When Sn substituting for In (next to 3 Ag, 12 Cu and 1 In) in AgCu8In3 [P3m1] (1 in 9) is calculated with PBEsol, the substitutional energy is 0.05 eV.